Calculated properties

We ran r²SCAN shifted to the HSE06 gap on CaCuAs [P63/mmc] and found that its real part of the refractive index at 589 nm with the electric field perpendicular to c is 4.70 and its index of refraction for c-polarized light (589 nm) is 4.59.

We ran r2SCAN on Mn₃Tb₂Si₅ [P4/mnc] and found that its Tb 5d orbital occupancy per atom is 2.5, its EF-referenced center of mass of the occupied Tb 5d partial DOS is -3.09 eV, its Mn 3d orbital occupancy per atom is 5.9, its EF-referenced center of mass of the occupied Mn 3d partial DOS is -2.39 eV, its Si 3p orbital occupancy per atom is 2.9 and its EF-referenced center of mass of the occupied Si 3p partial DOS is -3.91 eV.

When CdCuF₅ [P1̄] is calculated with r²SCAN shifted to the HSE06 gap, the long-wavelength refractive index is 1.75, the ε∞ is 3.08, the RI at 589 nm is 1.84, the long-wavelength Δn is 0.092, the refractive-index anisotropy at 589 nm is 0.132 and the νd is 11.

We ran r2SCAN on Tc₄ThGe₂ [Cmmm] and found that its Th 6d PDOS at EF (states/eV/Th atom) is 0.22, its Th 5f PDOS at EF (states/eV/Th atom) is 0.19, its Tc 4d PDOS at EF (states/eV/Tc atom) is 0.66, its Ge 4s PDOS at EF (states/eV/Ge atom) is 0.013 and its Ge 4p PDOS at EF (states/eV/Ge atom) is 0.11.

We ran r²SCAN+rVV10 on Pb₄O₈SH₂ [P1̄] and found that its nearest-neighbour bond length d(H–O) is 0.97 Å, its nearest-neighbour bond length d(S–O) is 1.48 Å and its nearest-neighbour bond length d(Pb–O) is 2.25 Å.

We ran r2SCAN on TbAu2Al2 [P4/nmm] and found that its formation energy per atom is -0.8 eV per atom.

We ran r2SCAN on ZnCo₅Mn₄ [P4/mmm] and found that its worst-axis resistivity scaling figure of merit ρ0 × λ is 220 ×10⁻¹⁶ Ω m².

We ran r²SCAN+U on K2AgPuCl6 [P21/c] and found that its site-resolved magnetic moment (Pu) is 4.71 μB.

We ran r2SCAN on Zr2Rh3Ga9 [Cmcm] and found that its Zr 4d PDOS at EF (states/eV/Zr atom) is 0.68, its Rh 4d PDOS at EF (states/eV/Rh atom) is 0.15, its Ga 4s PDOS at EF (states/eV/Ga atom) is 0.008 and its Ga 4p PDOS at EF (states/eV/Ga atom) is 0.058.

We ran r²SCAN shifted to the HSE06 gap on Mo₂CuSbO₈ [C2/c] and found that its computed absorption onset energy minus bandgap is 0.08 eV, its photon energy at which the direct absorption coefficient reaches 10 μm⁻¹ is 1.74 eV, its direct absorption coefficient at 589 nm is 23 per μm and its ideal solar cell efficiency for a 0.5 μm thick absorber with direct absorption only is 28.7 %.

We ran HSE06 on PaCaO₂N [I4/mcm] and found that its computed direct band gap is 3.56 eV, its computed band gap including spin-orbit coupling is 3.18 eV and its computed Eg^dir (with SOC) is 3.36 eV.

When Ba3Pd4Au4 [I-43m] is calculated with r2SCAN, the CIE L* is 78, the a* (CIELAB colour) is 2, the colour coordinate b* is 3 and the C* (CIELAB color) is 3.